{"formula": "LaPtBr", "sg": "P213", "case": "wavelength: 530, thickness: 600, diameter: 10, bias: 0.5, gap: HSE06, bands: semilocal", "xc": "HSE06, with r2SCAN's spin-orbit correction", "computed band gap energy Eg of the photodiode material [eV]": 2.54}
{"formula": "Ag2ZnSiTe4", "sg": "I-4", "xc": "HSE06, with r2SCAN's spin-orbit correction", "computed band gap energy Eg of the photodiode material [eV]": 1.39}